the aqueous cleavage of the Si-F bond of Si(SiH3)3-F (a cluster model of silicon after a halogen's etch) by HO2⁻ (keeping its O-O bond), 3 further explicit waters, etchant at 1 mol/L, associative path by LC-ωPBE-D3(BJ)/SMD//B3LYP-D4 (remark: this method missed its lab check; the change with temperature is unreliable) => log10 of the per-bond transition state theory rate in s⁻¹ at 80 °C in 1 M etchant 5.7
aqueous Ti-O scission with HF as the etching species (TiF3-OTi(OH)3 cluster for TiO2), with 3 extra explicit water molecules and 1 M etchant, route where the new group first attaches to the metal by PBE0-D3(BJ)/SMD//B3LYP-D4 (remark: this method missed its lab check; the change with temperature is unreliable; rough, as its top isn't a saddle; the metal has fewer neighbors than in many solids, so may react far more easily than its film; the metal may hold too few waters; ωB97M-V's barriers on metals are below measured ones; forms with a further bridge, which can be much lower, were left out) => log10 of the per-bond transition state theory rate in s⁻¹ at 80 °C in 1 M etchant 5.8
cleavage of the Si–H bond in Si(SiH3)3-H (Si cluster model) by aqueous NH2O⁻, 3 added explicit waters, c(etchant) = 1 mol/L, along the associative path by LC-ωPBE-D3(BJ)/SMD//B3LYP-D4 (remark: this method missed its lab check; the change with temperature is unreliable) => log10 of the per-bond transition state theory rate in s⁻¹ at 80 °C in 1 M etchant -0.6
breaking of the Si-N bond by OH⁻(aq) in SiN_x modeled as the cluster Si(NH2)3-NHSi(NH2)3, 3 added explicit waters, c(etchant) = 1 mol/L, along the associative path by ωB97M-V/C-PCM//B3LYP-D4 (remark: this method missed its lab check; the change with temperature is unreliable; ωB97M-V's Si-N barriers are far below those from measured etch rates) => log10 of the per-bond transition state theory rate in s⁻¹ at 80 °C in 1 M etchant -1.9
wet-etch step in which aqueous F⁻ breaks the Ga-O bond of the Ga2O3 cluster model Ga(OH)F(H2O)-OGa(OH)2(H2O), with 3 extra explicit water molecules and 1 M etchant, route where the new group first attaches to the metal by r2SCAN-D4/SMD//B3LYP-D4 (remark: this method missed its lab check; the change with temperature is unreliable; the metal has fewer neighbors than in many solids, so may react far more easily than its film; the metal may hold too few waters; ωB97M-V's barriers on metals are below measured ones; forms with a further bridge, which can be much lower, were left out) => log10 of the per-bond transition state theory rate in s⁻¹ at 80 °C in 1 M etchant 9.2
In-N bond oxidation in an aqueous medium with H2O2 as the oxidizing agent (InN represented by an In(OH)2(H2O)-NH2 cluster), 3 extra explicit H2O, [etchant] = 1 M, multistep oxidation pathway by r2SCAN-D4/SMD//B3LYP-D4 (remark: this method missed its lab check; the change with temperature is unreliable; the metal has fewer neighbors than in many solids, so may react far more easily than its film; the metal may hold too few waters; ωB97M-V's barriers on metals are below measured ones) => log10 of the per-bond transition state theory rate in s⁻¹ at 80 °C in 1 M etchant -2.3
the aqueous cleavage of the Hf-O bond of Hf(OH)3-OZr(OH)3 (a cluster model of doped or mixed HfO2) by HF with H3O⁺, 3 further explicit waters, etchant at 1 mol/L, its parts already together, a path on which the metal first binds the new group by PBE0-D3(BJ)/SMD//B3LYP-D4 (remark: this method missed its lab check; the change with temperature is unreliable; another path, with a much lower barrier, may be taken instead; the metal has fewer neighbors than in many solids, so may react far more easily than its film; the metal may hold too few waters; ωB97M-V's barriers on metals are below measured ones; forms with a further bridge, which can be much lower, were left out) => common logarithm of the transition-state theory (TST) rate per bond per second with 1 molar pre-associated etchant at 80 °C 3.2
the aqueous cleavage of the Si-C bond of Si(CH2SiH3)(OH)2-CH2SiH3 (a cluster model of SiC or SiCO) by F⁻, 3 further explicit waters, etchant at 1 mol/L, associative path by r2SCAN-D4/SMD//B3LYP-D4 (remark: this method missed its lab check; the change with temperature is unreliable) => log10 of the per-bond transition state theory rate in s⁻¹ at 80 °C in 1 M etchant -8.7
the aqueous cleavage of the Si-N bond of SiF3-NHSiH3 (a cluster model of silicon nitride) by water (helped by ethylenediamine), 3 further explicit waters, etchant at 1 mol/L, associative path by ωB97M-V/C-PCM//B3LYP-D4 (remark: this method missed its lab check; the change with temperature is unreliable; another path, with a much lower barrier, may be taken instead; ωB97M-V's Si-N barriers are far below those from measured etch rates) => log10 of the per-bond transition state theory rate in s⁻¹ at 80 °C in 1 M etchant 6.4
the aqueous cleavage of the Ge-O bond of GeCl(OH)2-OGeH3 (a cluster model of GeO2) by H3PO4, 3 further explicit waters, etchant at 1 mol/L, associative path by PBE0-D3(BJ)/SMD//B3LYP-D4 (remark: this method missed its lab check; the change with temperature is unreliable; rough, as its top isn't a saddle) => log10 of the per-bond transition state theory rate in s⁻¹ at 80 °C in 1 M etchant 6.5, log10 of the per-bond transition state theory rate in s⁻¹ at 160 °C in 1 M etchant 5.5
the aqueous oxidation of the Ge-Si bond of Ge(SiH3)(OH)2-SiH3 (a cluster model of SiGe) by Cl2, 3 further explicit waters, etchant at 1 mol/L, one-step oxidation by r2SCAN-D4/SMD//B3LYP-D4 (remark: this method missed its lab check; the change with temperature is unreliable; ωB97M-V's barriers for Ge and SiGe are far above those from measured etch rates) => log10 of the per-bond transition state theory rate in s⁻¹ at 80 °C in 1 M etchant 5.0
aqueous cleavage of the Si-O bond of Si(OSi(OH)3)2(OH)-OSi(OH)3 (a cluster model of SiO2) by HF with H3O⁺, extra explicit H2O: 3, etchant: 1 mol/L, preassociated, mechanism: associative by r2SCAN-D4/SMD//B3LYP-D4 (remark: this method missed its lab check; the change with temperature is unreliable) => common logarithm of the transition-state theory (TST) rate per bond per second with 1 molar pre-associated etchant at 80 °C 2.1
aqueous Ge-O scission with HF as the etching species (Ge(OH)2F-OGe(OH)3 cluster for GeO2), 3 added explicit waters, c(etchant) = 1 mol/L, along the associative path by LC-ωPBE-D3(BJ)/SMD//B3LYP-D4 (remark: this method missed its lab check; the change with temperature is unreliable) => log10 of the per-bond transition state theory rate in s⁻¹ at 80 °C in 1 M etchant 7.5
the aqueous cleavage of the Sc-O bond of Sc(OH)2(H2O)-OSc(OH)2(H2O) (a cluster model of Sc2O3) by F⁻, 3 further explicit waters, etchant at 1 mol/L, a path on which the metal first binds the new group by PBE0-D3(BJ)/SMD//B3LYP-D4 (remark: this method missed its lab check; the change with temperature is unreliable; the metal has fewer neighbors than in many solids, so may react far more easily than its film; the metal may hold too few waters; ωB97M-V's barriers on metals are below measured ones; forms with a further bridge, which can be much lower, were left out) => log10 of the per-bond transition state theory rate in s⁻¹ at 80 °C in 1 M etchant 6.9
aqueous cleavage of the Ga-O bond of Ga(OH)2(H2O)-OIn(OH)2(H2O) (a cluster model of an oxide of In, Ga, Zn or Sn, such as IGZO or ITO) by HF2⁻, with 3 extra explicit water molecules and 1 M etchant, route where the new group first attaches to the metal by ωB97M-V/C-PCM//B3LYP-D4 (remark: this method missed its lab check; the change with temperature is unreliable; rough, as its top isn't a saddle; the metal has fewer neighbors than in many solids, so may react far more easily than its film; the metal may hold too few waters; ωB97M-V's barriers on metals are below measured ones; forms with a further bridge, which can be much lower, were left out) => log10 of the per-bond transition state theory rate in s⁻¹ at 80 °C in 1 M etchant 11.1
aqueous cleavage of the Si-O bond of SiF3-OSi(CH3)3 (a cluster model of a silylated oxide or low-k film) by water, 3 additional explicit water molecules, pure water, associative mechanism by LC-ωPBE-D3(BJ)/SMD//B3LYP-D4 (remark: this method missed its lab check; the change with temperature is unreliable; a lower path may exist) => log10 of the per-bond transition state theory rate in s⁻¹ at 80 °C in pure H2O 1.3, log10 of the per-bond transition state theory rate in s⁻¹ at 160 °C in pure H2O 2.1